PbZrNSb in P3m1; PBEsol; mean density of states in a window of roughly ±0.2 eV centred on E_F 0.447 states/eV per atom; mean magnitude of the group velocity on the Fermi surface 7.809 10⁵ m/s
O6 Ru1 Sn1 Sr2 in I4/m; WC; mean density of states in a window of roughly ±0.2 eV centred on E_F 0.480 states/eV per atom; spin polarisation near the Fermi level -99.58 %; largest atomic spin magnetic moment 1.338 μ_B
Se1 Te1 Y2 in R-3m; PBEsol; mean density of states in a window of roughly ±0.2 eV centred on E_F 0.433 states/eV per atom
Au1 Cu1 Sn2 in P-6m2, under uniaxial strain of -3% in the [1-100] direction; PBEsol; mean density of states in a window of roughly ±0.2 eV centred on E_F 0.348 states/eV per atom; strain energy per atom 4.778 meV/atom; stress along the uniaxial loading direction (positive for tension) -2.156 GPa
FeTi2S4 in C2/m; SCAN; mean density of states in a window of roughly ±0.2 eV centred on E_F 0.498 states/eV per atom
Cr1 Hf2 N3 in P-3m1; PBE; mean density of states in a window of roughly ±0.2 eV centred on E_F 0.316 states/eV per atom; spin polarisation near the Fermi level -7.23 %; largest atomic spin magnetic moment 1.956 μ_B
HTT La2CuO4; PBEsol; mean density of states in a window of roughly ±0.2 eV centred on E_F 0.168 states/eV per atom
Se4 Sn1 V1, 2D sheet, uniaxial strain of +2% parallel to the shortest primitive vector; PBEsol; mean density of states in a window of roughly ±0.2 eV centred on E_F 0.486 states/eV per atom; strain energy per atom 1.828 meV/atom; σ_2D (uniaxial, tensile positive) 0.892 N/m
Ge3 Si1 Sn4 in P3m1; r2SCAN; mean density of states in a window of roughly ±0.2 eV centred on E_F 0.016 states/eV per atom
Ge9 Pb1 in Imm2, under uniaxial strain of -3% in the [100] direction; PBE; mean density of states in a window of roughly ±0.2 eV centred on E_F 0.082 states/eV per atom; strain energy per atom 6.451 meV/atom; stress along the uniaxial loading direction (positive for tension) -2.768 GPa
Heusler Ni2MnSn in Fm-3m, +1.6% biaxial strain in the (111) plane, other dimensions held; BLYP; mean density of states in a window of roughly ±0.2 eV centred on E_F 0.653 states/eV per atom; mean magnitude of the group velocity on the Fermi surface 4.417 10⁵ m/s; spin polarisation near the Fermi level -28.52 %; largest atomic spin magnetic moment 3.623 μ_B
TiAl3-type VPd3; PBEsol (remark: not the ground state); mean density of states in a window of roughly ±0.2 eV centred on E_F 0.836 states/eV per atom; mean magnitude of the group velocity on the Fermi surface 2.912 10⁵ m/s; spin polarisation near the Fermi level 21.51 %; largest atomic spin magnetic moment 0.358 μ_B; unscreened plasma energy averaged over polarisation directions 4.098 eV; in-plane Drude plasma frequency 4.291 eV
Nb1 Ta1 W2 in F-43m; r2SCAN; mean density of states in a window of roughly ±0.2 eV centred on E_F 0.703 states/eV per atom; mean magnitude of the group velocity on the Fermi surface 6.815 10⁵ m/s
Cl2 Mn1 N2 Pr2 in I4/mmm; PBEsol; mean density of states in a window of roughly ±0.2 eV centred on E_F 2.328 states/eV per atom; spin polarisation near the Fermi level 82.04 %; largest atomic spin magnetic moment 2.457 μ_B
Br1 Sb1 Ta1 in R3m, at 1 GPa; optB88-vdW; mean density of states in a window of roughly ±0.2 eV centred on E_F 0.640 states/eV per atom
Ge1 Ni4 Si3 in R3; TPSS; mean density of states in a window of roughly ±0.2 eV centred on E_F 0.346 states/eV per atom
C1 Ge1 Si2 in P3m1, at 2 GPa; GFN1-xTB (tight binding); mean density of states in a window of roughly ±0.2 eV centred on E_F 0.054 states/eV per atom
WC in F-43m; rev-vdW-DF2; mean density of states in a window of roughly ±0.2 eV centred on E_F 0.500 states/eV per atom; mean magnitude of the group velocity on the Fermi surface 4.554 10⁵ m/s
Ag2 Co1 Sn1 in Fm-3m; AM05; mean density of states in a window of roughly ±0.2 eV centred on E_F 1.186 states/eV per atom; mean magnitude of the group velocity on the Fermi surface 2.595 10⁵ m/s; spin polarisation near the Fermi level -70.14 %; largest atomic spin magnetic moment 1.318 μ_B
Al1 As1 Fe1 Mn1 in P2_1, +2% strain along [100], no Poisson relaxation; LAK; mean density of states in a window of roughly ±0.2 eV centred on E_F 0.434 states/eV per atom; spin polarisation near the Fermi level -7.75 %; largest atomic spin magnetic moment 2.908 μ_B
Nb1 O6 Pb2 Ti1 in P4/mmm, at 10 GPa; rev-vdW-DF2; mean density of states in a window of roughly ±0.2 eV centred on E_F 0.222 states/eV per atom
N2 W1 Zr1 in P-6m2; PBE; mean density of states in a window of roughly ±0.2 eV centred on E_F 0.372 states/eV per atom; mean magnitude of the group velocity on the Fermi surface 6.486 10⁵ m/s
Ba1 Ga2 in P4/nmm; PBE; mean density of states in a window of roughly ±0.2 eV centred on E_F 0.286 states/eV per atom
Sn3Pb3Si2 in Pmm2, at 0.5 GPa; PBEsol; mean density of states in a window of roughly ±0.2 eV centred on E_F 0.185 states/eV per atom
Al1 Ga1 in R-3m; PBEsol; mean density of states in a window of roughly ±0.2 eV centred on E_F 0.402 states/eV per atom; mean magnitude of the group velocity on the Fermi surface 14.31 10⁵ m/s; ΔE relative to Cm -2.39 meV/atom
Li2 O3 in Pn-3m, same cell size and shape as Ag2O3; RPBE (remark: doubtful); mean density of states in a window of roughly ±0.2 eV centred on E_F 0.782 states/eV per atom
N1 Ta1 in P6_3/mmc; PBE; mean density of states in a window of roughly ±0.2 eV centred on E_F 0.233 states/eV per atom
Ga1 In1 P1 Sb1 in P3m1; LDA; mean density of states in a window of roughly ±0.2 eV centred on E_F 0.167 states/eV per atom; mean magnitude of the group velocity on the Fermi surface 3.308 10⁵ m/s
S3 Se1 Ti1 V1 in P3m1; LDA (VWN); mean density of states in a window of roughly ±0.2 eV centred on E_F 0.605 states/eV per atom; spin polarisation near the Fermi level -16.65 %; largest atomic spin magnetic moment 0.289 μ_B
TiMoTe4 in P-6m2, +3% biaxial strain in the (0001) plane; PBEsol; mean density of states in a window of roughly ±0.2 eV centred on E_F 0.326 states/eV per atom
C2 Nb1 Ta1 in P4/mmm, same cell size and shape as ZrTaC2; LAK; mean density of states in a window of roughly ±0.2 eV centred on E_F 0.352 states/eV per atom; mean magnitude of the group velocity on the Fermi surface 8.490 10⁵ m/s
Co1 Mo2 Ru1 in P3m1; LDA (remark: doubtful: the average over energy may be far from the value at the Fermi level itself, and can even change the other way); mean density of states in a window of roughly ±0.2 eV centred on E_F 1.075 states/eV per atom